Q: What does PBEsol give for a Co dopant on an In site in bixbyite diindium trioxide (S6-symmetric In site, neutral)?
A: The on-site force constant of Co along the softest direction is 20.2 eV/Å², the middle eigenvalue of the on-site force-constant matrix of Co is 22.0 eV/Å² and the on-site spring constant k_max of cobalt in the direction of greatest stiffness is 22.0 eV/Å².

Task: estimate the PBEsol result for a Co dopant on a Ga site in gallium monophosphide (charge -1, 3 unpaired electrons) (remark: its small supercell probably lowers the symmetry).
Answer: on-site force constant of Co along the softest direction 11.7 eV/Å², middle eigenvalue of the on-site force-constant matrix of Co 12.0 eV/Å² and on-site spring constant k_max of cobalt in the direction of greatest stiffness 12.0 eV/Å²

Q: What does HSE06 give for a Co dopant on a Ga site in IGZO in R3m, rhombohedral (ordered model, neutral, 2 unpaired electrons)?
A: The on-site force constant of Co along the softest direction is 19.9 eV/Å², the middle eigenvalue of the on-site force-constant matrix of Co is 19.9 eV/Å² and the on-site spring constant k_max of cobalt in the direction of greatest stiffness is 25.6 eV/Å².

Task: estimate the HSE06 result for substitutional Co in elemental silicon (neutral, 1 unpaired electron) (remark: rough, as its electronic state depends on the k-points).
Answer: on-site force constant of Co along the softest direction 9.4 eV/Å², middle eigenvalue of the on-site force-constant matrix of Co 9.4 eV/Å² and on-site spring constant k_max of cobalt in the direction of greatest stiffness 12.5 eV/Å²

Q: What does PBEsol give for a Co dopant on a Si site in zinc-blende carborundum (charge +1) (remark: from a small supercell, whose images affect the defect strongly)?
A: The on-site IFC of Co (isotropic) is 20.6 eV/Å².

Q: What does HSE06 give for a Co dopant on a B site in cubic boron monoarsenide (charge -1, 3 unpaired electrons) (remark: its small supercell probably lowers the symmetry; from a small supercell, whose images affect the defect strongly)?
A: The on-site IFC of Co (isotropic) is 18.1 eV/Å².

Task: estimate the HSE06 result for a Co dopant on a Ga site in beta-gallium sesquioxide (octahedral Ga site, neutral).
Answer: on-site force constant of Co along the softest direction 26.3 eV/Å², middle eigenvalue of the on-site force-constant matrix of Co 29.7 eV/Å² and on-site spring constant k_max of cobalt in the direction of greatest stiffness 29.7 eV/Å²